Computed values

We ran DFT-LDA on AlGa$_{7}$Te$_{8}$ [#156] (remark: doubtful: it includes the strain energy of another functional's geometry) and found that its formation energy is -0.29 eV/atom.
We ran r2SCAN meta-GGA on Cs$_{3}$NbO$_{2}$S$_{2}$ [#44] and found that its formation energy is -1.94 eV/atom.
We ran DFT (PBEsol) on CaGaO$_{6}$SbSr [#82] and found that its formation energy is -2.30 eV/atom.
When AsBaBiSb [#8] is calculated with PET-OMat-S (machine-learned potential), the formation energy is -0.45 eV/atom.
We ran r2SCAN meta-GGA on IrRuSnTi [#119] and found that its formation energy is -0.61 eV/atom.
We ran r²SCAN+D3(BJ) on KBrCl2 [P63/mmc] and found that its formation energy is -1.27 eV/atom.
We ran optPBE-vdW on Al$_{3}$AsPSb [#156] and found that its formation energy is -0.44 eV/atom.
When W3Fe [R-3m] is calculated with HSE06 hybrid DFT, the formation energy is 0.25 eV/atom.